Simulation summary

Compound & Symmetry & Functional & Cell volume per atom [A^3/atom] \\
\hline
cubic Ta-Re-Zn compound Ta$_2$ReZn & Fm$\bar{3}$m & GGA-PBEsol & 15.9 \\
Mg7Nb18O36 & Pm & r²SCAN & 11.6 \\
KGa3F8 & P4/nmm & r2SCAN+rVV10 & 13.6 \\
orthorhombic Ca7 Cl4 Cu6 Na1 O12 & Amm2 & r2SCAN+rVV10 & 13.3 \\
Gd2MgB4O10 & P21/c & r²SCAN & 9.2 \\
Ti5SiSb3 & P63/mcm & GGA-PBEsol & 17.2 \\
rhombohedral ordered Na$_{0.5}$Li$_{0.5}$La$_2$CoO$_6$ & R$\bar{3}$ & r²SCAN & 11.6 \\
CsScTeSe & P-3m1 & r2SCAN+rVV10 & 32.0 \\
TlCoFe₂Te₃ & #11 & r²SCAN & 23.6 \\
orthorhombic manganese iron telluride (MnFe$_4$Te$_4$) & Pmm2 & r²SCAN & 23.5 \\
trigonal calcium bismuth oxide (CaBi$_4$O$_9$) & P$\bar{3}$ & r2SCAN+rVV10 & 15.5 \\
tetragonal Gd2 Mg3 O12 Si3 & I4$_1$/acd & r²SCAN & 10.8 \\
trigonal cobalt aluminum telluride (CoAl$_2$Te$_4$) & P$\bar{3}$m1 & r2SCAN+rVV10 & 28.1 \\
tetragonal Ti-Cu-Sn compound Ti$_3$Cu$_4$Sn$_4$ & I$\bar{4}$2m & r²SCAN & 19.4 \\
rhombohedral Ir-Cu-Zn compound IrCu$_2$Zn & R3m & r²SCAN & 12.9 \\
ThFeP & P63/mmc & r²SCAN & 18.9 \\
monoclinic Cr1 O64 Sr16 Te15 & P2 & r²SCAN & 15.3 \\
W3CrNi4B4 & Pmn21 & r²SCAN & 10.0 \\
tetragonal Cd6 In3 Li3 Se8 Te4 & P$\bar{4}$ & r2SCAN+rVV10 & 29.2 \\
orthorhombic Cu2 Ge1 Se4 Sr1 & Ama2 & r²SCAN & 23.9 \\
Ba2WO2N2 & P21/c & r²SCAN & 19.0 \\
Cd2TiSn2O8 & C2/m & r²SCAN & 13.1 \\
trigonal ordered In$_{0.75}$Al$_{0.25}$N & P3m1 & r²SCAN & 14.3 \\
orthorhombic lanthanum yttrium aluminum oxide (La$_2$YAlO$_6$) & Cmc2$_1$ & r2SCAN+rVV10 & 14.6 \\